DFT results

Task: estimate the HSE06 hybrid DFT result for titanium molybdenum carbide (Ti$_{2}$MoC$_{2}$) (P$\bar{6}$m2).
Answer: calculated band gap 0.00 eV

Task: estimate the DFT (PBEsol) result for HfGeO$_{4}$ (I4$_{1}$/a) ((110) biaxial strain, ε = -1.2%).
Answer: calculated band gap 4.22 eV

Q: What does r2SCAN50 give for Cd$_{2}$ZnSSe$_{2}$ (Cmc2$_{1}$) (under uniaxial strain of +2.4% in the [100] direction)?
A: The calculated band gap is 4.48 eV.

Q: What does RS-DDH give for AcOH (R-3m)?
A: The calculated band gap is 4.97 eV.

Task: estimate the HSE06 hybrid DFT result for Ge$_{4}$Se$_{5}$S (C2/m).
Answer: calculated band gap 0.00 eV

Q: What does DD-r2SCANH give for C$_{2}$H$_{6}$Br$_{2}$SSe (P2$_{1}$/c) (under 1.5 GPa pressure)?
A: The calculated band gap is 4.08 eV.

Q: What does DFT (PBEsol) give for barium scandium aluminum oxide (BaSc$_{2}$Al$_{2}$O$_{7}$) (P6$_{3}$/m) (under 4.5 GPa pressure)?
A: The calculated band gap is 4.78 eV.

Task: estimate the MS-PBEl result for potassium neodymium oxide (KNdO$_{2}$) (R$\bar{3}$m) ((10$\bar{1}$0) biaxial strain, ε = +1%).
Answer: calculated band gap 1.85 eV

Q: What does r2SCANh give for magnesium mercury zinc sulfide (Mg$_{2}$HgZnS$_{4}$) (I$\bar{4}$2m) ([100]–[001] shear strain: +2.25%)?
A: The calculated band gap is 2.76 eV.

Q: What does HSEsol give for GeTiO3 (P4mm) (at 12 GPa)?
A: The calculated band gap is 2.50 eV.

Q: What does HSE06 hybrid DFT give for ZrRu2N (P4/nmm)?
A: The calculated band gap is 0.00 eV.

Q: What does HSEsol give for the La-Hf compound LaHf (Pm$\bar{3}$m)?
A: The calculated band gap is 0.00 eV.

Q: What does TM give for Cd$_{2}$SeTe (P4/nmm) (under uniaxial strain of +3% in the [100] direction)?
A: The calculated band gap is 0.00 eV.

Q: What does BEEF-vdW give for the Mo-Pt compound Mo$_{3}$Pt$_{5}$ (Pbam)?
A: The calculated band gap is 0.00 eV.

Q: What does DFT-LDA give for chromium boride (Cr$_{3}$B$_{4}$) (Immm)?
A: The calculated band gap is 0.00 eV.
As measured, it has a band gap of 0 eV (metallic, no gap).

Task: estimate the r2SCAN+rVV10 result for B19 TiPt (under uniaxial strain of +4.5% in the [010] direction).
Answer: calculated band gap 0.00 eV

Q: What does HSE06 hybrid DFT give for InAl$_{3}$PAs$_{3}$ (Pmm2)?
A: The calculated band gap is 1.91 eV.

Q: What does rev-vdW-DF2 give for CI$_{4}$ (Cmc2$_{1}$)?
A: The calculated band gap is 1.08 eV.

Q: What does HSE06 hybrid DFT give for K$_{2}$SrMnV$_{2}$O$_{8}$ (P$\bar{3}$m1)?
A: The calculated band gap is 4.31 eV.

Q: What does rev-vdW-DF2 give for W$_{4}$Se$_{5}$S$_{3}$ (Cm)?
A: The calculated band gap is 0.92 eV.

Q: What does HSE06 hybrid DFT give for strontium silver zinc antimonide (Sr$_{3}$Ag$_{2}$Zn$_{2}$Sb$_{4}$) (P$\bar{3}$m1) ([1$\bar{1}$00]–[0001] shear strain: +4.5%)?
A: The calculated band gap is 0.00 eV.

Q: What does HSE06 hybrid DFT give for magnesium cadmium zinc oxide (MgCdZn$_{2}$O$_{4}$) (Cmmm)?
A: The calculated band gap is 2.53 eV.

Q: What does r2SCAN meta-GGA give for the Hf-Pd-Ag compound HfPdAg (I4mm) (under uniaxial strain of -0.5% in the [110] direction)?
A: The calculated band gap is 0.00 eV.

Q: What does TASK give for Hf$_{3}$TiSe$_{5}$Te$_{3}$ (P3m1) (+2.4% [1$\bar{1}$00] uniaxial strain, lateral dimensions fixed)?
A: The calculated band gap is 0.00 eV.